Simulation summary

DFT-r2SCAN gives MnFe8 [Fmmm, #69] a formation energy of 0.05 eV/atom.
r2SCAN+rVV10 predicts that La3Bi2Te [Immm, #71] has a formation energy of -1.51 eV/atom.
DFT-HSE06 gives Ba8Ge7SiO24 [P1, #1] a formation energy of -2.45 eV/atom.
r2SCAN+U gives Sr23MgNi24O72 [Cm, #8] a formation energy of -1.85 eV/atom.
DFT-r2SCAN predicts that Li2HfTeO6 [R3, #146] has a formation energy of -2.33 eV/atom.
r2SCANh gives Ca32Ti7NbN32 [P1, #1] a formation energy of -1.34 eV/atom.
DFT-r2SCAN predicts that ThMnAl [Imma, #74] has a formation energy of -0.30 eV/atom.
DFT-r2SCAN gives Hf14ZrReO32 [P1] a formation energy of -3.63 eV/atom.
HSEsol predicts that K3Tl3SnO8 [R-3m, #166] has a formation energy of -1.21 eV/atom.
DFT-r2SCAN predicts that Na8Al6Si6O25 [R3, #146] has a formation energy of -2.85 eV/atom.
r2SCAN+rVV10 gives Ag2HgSnSe4 [I-42m] a formation energy of -0.26 eV/atom.
DFT-r2SCAN predicts that HgGaSbTe [R3m, #160] has a formation energy of -0.21 eV/atom.